Computed values

r2SCAN+D3(BJ) run on ScSbSeTe2 [R3m] finished: calculated bandgap energy = 0.6 eV
GGA-PBEsol run on AuPd2CuSn2 [P3m1] finished: enthalpy of formation = -0.3 eV/atom
r2SCAN+SOC run on LiScRhSb [F-43m] finished: calculated lowest direct band-gap energy E_dir = 1.314 eV
revTPSS run on Ba2HfGeO6 [P4/mmm] finished: median photon energy of the optical transitions = 8.993 eV
GGA-PBEsol run on hcp Ru [P6_3/mmc] finished: density of electronic states g(E) within roughly 0.2 eV on either side of the Fermi level = 0.767 states/eV per atom, Fermi-surface average of vF = 7.054 10⁵ m/s
GGA-PBEsol run on Mo4V5CrCo2 [C2/m] finished: enthalpy of formation = 0.0 eV/atom
LC-ωPBE run on C6H8Al2O4 [P-1], at 3 GPa finished: calculated lowest direct band-gap energy E_dir = 9.599 eV
BEEF-vdW run on In2AlN2As [P3m1] finished: average volume per atom = 18 Å3/atom
r2SCAN+D3(BJ) run on SbN9 [R-3] finished: median photon energy of the optical transitions = 5.832 eV
GGA-PBEsol run on PdPtNiGa [P4/nmm] finished: lowest optical phonon frequency at Γ (imaginary shown as negative) = 84.79 cm⁻¹
HSE run on PbAl2HfO6 [Amm2] finished: optical absorption threshold at 10 per micron = 5.705 eV, reflectance at 589 nm = 11.59 %, 589 nm refractive index = 2.032, k at 589 nm = 0.000, 193 nm refractive index = 2.481, k at 193 nm = 0.625
v2-sregTM run on β-PbO [Pbcm] (remark: doubtful) finished: hole eff. mass (directional harmonic avg.) = 2.249 m₀
GGA-PBEsol run on NbFeGa5 [P4/mmm], at the lattice parameters of ZrFeGa5 finished: calculated bandgap energy = 0.0 eV
r²SCAN run on InHgGaF6 [P312] finished: enthalpy of formation = -2.2 eV/atom
r²SCAN run on CoNiCu3 [Imm2] finished: lattice constant a = 2.499 Å, b = 3.536 Å, lattice parameter c = 12.64 Å, calculated density = 9.165 g/cm3, avg. NN distance rNN = 2.474 Å
mBEEF run on HfTiW2C3 [Cm], at the lattice parameters of TiNbW2C3 finished: density of electronic states g(E) within roughly 0.2 eV on either side of the Fermi level = 0.324 states/eV per atom